Calculated properties

## Al5P4As (R3m), S substituting for P (site 1 of 4), 1 in 12
PBE results
unit cell dimension a: 3.924 Å
lattice parameter c: 48.02 Å
average distance from the impurity site to the 4 nearest atoms: 2.457 Å
change in average atomic volume: -0.273 %

## InAl2N2P (P3m1, no. 156), C atom occupying a N lattice site (CN) (next to 3 Al and 1 In), 25% C substitution
r²SCAN results
unit cell dimension a: 3.457 Å
lattice parameter c: 8.934 Å
average distance from the impurity site to the 4 nearest atoms: 2.086 Å
change in average atomic volume: 1.200 %

## Ni2Ge (Pnma)
PBE results
unit cell dimension a: 5.159 Å
unit-cell parameter b: 3.838 Å
lattice parameter c: 7.274 Å
D_calc: 8.762 g/cm^3
mean distance to the closest neighbouring atom: 2.393 Å
min. internuclear distance: 2.375 Å

## Ta2TiC3 (P-3m1)
PBE results
unit cell dimension a: 3.139 Å
lattice parameter c: 7.668 Å

## MoNiP (molybdenum nickel phosphide) (P-62m, no. 189)
PBEsol results
unit cell dimension a: 5.795 Å
lattice parameter c: 3.707 Å
measured: a = 5.858, c = 3.668 Å (Fe2P type, 298 K, powder X-ray diffraction)

## ordered GaSb0.75P0.25 (P-43m, no. 215), Te atom occupying a Sb lattice site (TeSb), 16.7% Te substitution
PBEsol results
unit cell dimension a: 5.977 Å
average distance from the impurity site to the 4 nearest atoms: 2.727 Å
change in average atomic volume: 1.749 %

## beta-BaZn2As2, Te atom occupying an As lattice site (TeAs), 1 out of 10
r²SCAN results
unit cell dimension a: 4.168 Å
lattice parameter c: 13.60 Å
average distance from the impurity site to the 4 nearest atoms: 2.805 Å
change in average atomic volume: 2.380 %

## RuO2 (ruthenium oxide) (P42/mnm, no. 136)
PBEsol results
unit cell dimension a: 4.466 Å
lattice parameter c: 3.092 Å
D_calc: 7.166 g/cm^3
mean distance to the closest neighbouring atom: 1.933 Å
min. internuclear distance: 1.933 Å
measured: a = 4.51, c = 3.11 Å (tetragonal), density 6.97 g/cm³ (rutile)